DFT results

| Compound | Case | Method | Remark | Result |
|---|---|---|---|---|
| baddeleyite-type hafnium(IV) oxide | S$_\text{O}$-Sc$_\text{Hf}$ pair, charge 0, spin 1/2, on the O site with 3 Hf at a mean 2.08 Å, about C1 symmetry, nucleus: O with 2 Hf at 2.04 to 2.07 Å and 1 Sc at 2.25 Å, 2.35 Å from the atom with the most spin | r2SCAN on HSE06 geometries | this charge is never the stable one | nuclear quadrupole coupling constant of ¹⁷O -3.45 MHz; N↑ − N↓ in the atom's Voronoi cell 0.271 electrons |
| sapphire (aluminum(III) oxide) | Ge$_\text{Al}$-Si$_\text{Al}$ pair, charge +1, spin 1/2, about C1 symmetry, nucleus: O with 3 Al at 1.85 to 2.00 Å and 1 Ge at 1.87 Å, 1.87 Å from the atom with the most spin | r2SCAN on HSE06 geometries | this charge is never the stable one; the sign means little, as η is near 1 | nuclear quadrupole coupling constant of ¹⁷O -2.99 MHz |